DFT results

We ran r²SCAN+rVV10 on the etch step (*O)3SiF + FNO(g) → (*O)2SiF2 + *ONO (FNO breaking the Si-O back bond) on a-SiO2 with a surface fluorine concentration of 4.1 at./nm² (site: Si, initial bonds: F 1.56 Å, O 1.61 Å, O 1.62 Å, O 1.64 Å, bond broken: 1.64 Å, cell area: 1.45 nm²) (remark: one patch of a glass that a learned potential made; one site of one small amorphous model; the surface is metastable, as it has a lower form) and found that its Si-F distance at the transition state (a bond that the reaction forms) is 1.64 Å, its O-N distance at the transition state (a bond that the reaction forms) is 1.90 Å, its fluorine–nitrogen separation in the transition state for the bond that breaks is 2.26 Å and its silicon–oxygen separation in the transition state for the bond that breaks is 1.98 Å.
We ran HSE06 on r²SCAN geometries on an O atom (bonded to 1 In and 2 Ga; 2.90 Å from the defect) at interstitial H (charge -1; as H on metal; nearest metals Ga at 1.5 Å, Ga at 2.8 Å, Ga at 3.0 Å, Ga at 3.3 Å and In at 3.4 Å) in amorphous In-Ga mixed oxide with a molar In-to-Ga ratio of 1:2 (remark: such values missed their lab check; a learned potential made the glass; usually not the lowest form at this charge) and found that its ¹⁷O NMR quadrupolar coupling parameter C_Q is 5.18 MHz.
We ran r2SCAN on nitrogen vacancy near the interface of (0001)-oriented Al0.25Ga0.75N with Al2O3 (6.1 Å into Al0.25Ga0.75N from interface 2, N-polarity (000-1) face of Al0.25Ga0.75N touching Al2O3, 4 bonds to Ga) (remark: one site in one model; shallow levels aren't counted) and found that its q(EF = E_VBM), Al0.25Ga0.75N is 3 e and its stable defect charge state at EF = EC of Al0.25Ga0.75N is -1 e.
We ran r²SCAN+rVV10//rev-vdW-DF2 on the reaction Hf(MeCp)2(NH)* → Hf(MeCp)2N* + H* on Hf/N-terminated HfN(100) (remark: this method puts whole depositions too far uphill; an adsorbate's ring lies on the surface, and has nearly left its metal) and found that its energy of reaction with all species adsorbed separately is 0.03 eV.
We ran r²SCAN+rVV10 on the ligand transfer F* + HCOOH → HCOO* + HF, which hands HCOO to a top Hf atom (originally bonded to 6 F) on amorphous HfF4 (1.39 nm² cell) (remark: this method missed its lab check on barriers; a lower path may exist; one site of one small amorphous model) and found that its energy barrier from the adsorbed state is 1.87 eV, its ETS relative to the separated reactants is 0.22 eV and its reverse activation barrier relative to an intermediate is 0.82 eV.
We ran DD-PBE0 on HSE06 geometries on a N-for-O substitution adjacent to an Y-for-Al substitution (N_O–Y_Al) in alpha-aluminium oxide in R-3c (charge 0, spin 1/2, about C1 symmetry, nucleus: Al with 5 O at 1.86 to 2.01 Å and 1 N at 1.99 Å, 1.99 Å from the atom with the most spin) and found that its aluminum-27 nuclear quadrupole coupling eQV_zz/h is -4.75 MHz and its Voronoi spin population of the atom is 0.000 electrons.
We ran r²SCAN on HSE06 geometries on a Ca-for-Y substitution adjacent to an interstitial H atom (Ca_Y–H_i) in cubic yttrium(III) oxide in Ia-3 (charge -1, spin 1/2, on the Y site with 6 O at a mean 2.28 Å, about C1 symmetry, nucleus: O with 4 Y at 2.25 to 2.32 Å, 2.76 Å from the atom with the most spin) (remark: this charge is never the stable one; in a test radical the isotropic part was over 25% off the all-electron value) and found that its ¹⁷O Fermi contact term is -7.87 MHz and its electron–nuclear dipolar coupling constant T for ¹⁷O (A∥ = A_iso + 2T) is -4.50 MHz.
When a Ni-for-Nb substitution (Ni_Nb) in niobium trialuminide in I4/mmm is calculated with optB86b-vdW on r²SCAN geometries (remark: not checked against measurements), the heat of solution of nickel (references: bulk Ni and bulk Nb) is 1.31 eV.
When the formation of CH3* and OH* from CH3OH* on molybdenum (110) precovered with CO at an areal density of 12.5 × 10¹⁴ cm⁻² (lateral cell area: 1.12 nm²) is calculated with RPBE//rev-vdW-DF2 (remark: the reactant is unbound in this method, so this means little), the forward barrier Ea,fwd, referenced to the adsorbed reactant is 1.55 eV.
When an O atom (bonded to 1 Al at 1.84 Å, 1 In at 2.11 Å and 1 Hf at 2.14 Å; bonded to the added Al; 1.4 Å into the amorphous In2O3 from the interface) at Al on In's site with added H (charge +1; 3.5 Å into the amorphous In2O3 from the interface) in a stack of amorphous In2O3 with an amorphous HfO2 overlayer is calculated with HSE06 ΔSCF (remark: atoms' shifts narrowly missed their lab check; one small model of the interface; includes a wider rearrangement of the stack), the O 1s core-electron binding energy shift (ΔCEBE), zeroed at the interior average of the amorphous In2O3 film without the defect is 0.49 eV.
When a Zn atom (bonded to 4 O; 2.97 Å from the defect) at an O vacancy holding two H (charge +2; as one H on metal and a hydroxyl; the missing O was bonded to 3 In; nearest metals In at 2.0 Å, In at 2.3 Å, In at 2.7 Å, Zn at 2.8 Å and In at 3.5 Å) in amorphous In-Zn oxide (In:Zn = 5:1) is calculated with r2SCAN (remark: such values missed their lab check; a learned potential made the glass), the ⁶⁷Zn NMR quadrupolar coupling parameter C_Q is -24.9 MHz and the asymmetry ηQ of the quadrupole coupling tensor is 0.66.
When a Na-for-Ge substitution (Na_Ge) in ordered GeSe0.25S0.75 in P-1 (ordered-alloy cell, site 2i, S coordination number 3, mean interatomic distance to these S atoms 2.44 Å) is calculated with HSE06 + a hydrogenic model with r²SCAN's band mass (remark: not checked against measurements), the (-/0) acceptor level above the valence band is 0.04 eV and the (-/0) acceptor level below the conduction band is 1.59 eV.
When the recoil ejection of GaF from the surface of F,H-passivated GaN(10-10) (1 F per outermost Ga, 1 H per outermost N) (outward momentum normal to the surface imparted to the entire GaF moiety, attached via 3 Ga–N bonds with its Ga lying 1.60 Å beneath the topmost atom, 0.99 nm² simulation cell, 0 K) is calculated with r2SCAN (remark: not checked against measurements), the single-point removal energy of neutral GaF with no geometry optimization is 6.73 eV.
When the etch step *WOCl2 + *Cl → WOCl3(g) (the W is an adatom, and takes Cl from the terrace) on (110) surface of tungsten carrying 5.3 Cl per nm² on the terrace (A = 1.13 nm² per surface cell) is calculated with transition-state theory on rev-vdW-DF2//r²SCAN+rVV10 (remark: not checked against measurements; a higher saddle may lie on the way; the products lie above the transition state; the saddle may be that of another motion), the log10(k [s⁻¹]) of the activated step at 25 °C is 6.2, the log10(k [s⁻¹]) of the activated step at 250 °C is 8.8 and the log10(k [s⁻¹]) of the activated step at 600 °C is 10.3.
When the surface reaction SiH2Cl2* → SiH2Cl* + Cl* on CoSi (100), Co/Si-terminated, carrying 1.9 EtCp per nm² beforehand (lateral cell area: 1.56 nm²) is calculated with r²SCAN+rVV10//rev-vdW-DF2 (remark: the same calculation in rev-vdW-DF2 missed its lab check on clean surfaces' barriers; the barrier may be too high, as the path starts above the reactants' lowest state; the slab's lower magnetic state isn't used; the clean surface's value is doubtful; the clean surface's cell may differ in width), the difference in gas-referenced transition-state energy between the covered and clean surfaces (covered − clean) is 0.18 eV.
We ran HSE06 on r²SCAN geometries on gallium(III) antimonide in F-43m (sheared along [-1-12] on (111), cell otherwise free to relax) (remark: the same calculation in r2SCAN missed its lab check) and found that its ideal shear strength τ_max (estimated at the strain where the r2SCAN stress peaks) is 7.65 GPa.